DFT results

| Crystal | Symmetry | Case | Functional | Remark | Result |
|---|---|---|---|---|---|
| ScSb3Se3Te3 | Pm, no. 6 | - | rVV10 | without LO-TO splitting | top optical phonon 212 cm-1 |
| CdZn2SeTe2 | P2, no. 3 | +1.2% strain applied along the [010] axis | Stillinger-Weber (force field) | doubtful: it relaxed to a cell whose proportions differ from the given one's by over 8%; without LO-TO splitting | top optical phonon 267 cm-1 |
| GaAl3PAs3 | Cm | - | PET-OMat-S (machine-learned potential) | - | volume 22.9 Å³/atom |
| Mo-Rh-Co compound Mo2RhCo | Pmmm, no. 47 | - | DFT-HSE06 | without LO-TO splitting | top optical phonon 255 cm-1 |
| ordered Mg0.5Hg0.5S | Cm, no. 8 | - | DFT-r2SCAN | - | mean electron mass 0.19 m_e |
| La-Au-Zn compound LaAu2Zn2 | Fmmm, no. 69 | - | DFT (LDA) | - | calculated band gap 0.00 eV |
| barium platinum tin germanide BaPtSnGe2 | I4mm, no. 107 | - | DFT-PBEsol | - | phonon-limited resistivity at 300 K 17.7 μΩ cm |
| arsenic dioxide (AsO2) | Im-3m, no. 229 | - | rVV10 | - | lowest optical phonon at the zone centre (negative if imaginary) 85.47 cm⁻¹ |
| In2Al2N3Sb | Pm, no. 6 | - | DFT-r2SCAN | - | mean distance from Al to its 2 nearest neighbours 1.904 Å |
| rubidium ytterbium chloride Rb2YbCl4 | I4/mmm, no. 139 | - | r2SCAN+SOC | doubtful: the gap is so narrow that the bands may be crossed or inverted | calculated band gap 0.08 eV |
| rubidium lithium cadmium oxide RbLiCdO2 | C2/m, no. 12 | - | HISS | - | calculated smallest direct gap 3.376 eV |
| mercury copper oxide HgCu3O2 | P2, no. 3 | - | PBEsol+D3 | doubtful: it includes the strain energy of another functional's geometry | energy of formation -0.19 eV/atom |
| MgTiIrAl | F-43m | +2.4% biaxial strain in the (001) plane | WC | - | calculated band gap 0.83 eV |
| titanium molybdenum niobium carbide Ti2MoNbC4 | P4mm, no. 99 | - | HISS | - | volume 10.2 Å³/atom |
| YTeH | P-6m2, no. 187 | -3.6% strain applied along the [0001] axis | MS-PBEl | - | energy relative to the unstrained cell 10.78 meV/atom; uniaxial stress, positive in tension -4.799 GPa |
| La-Sc-Rh-Zn compound La5ScRh2Zn4 | I4mm, no. 107 | - | SG4 | - | energy of formation -0.37 eV/atom |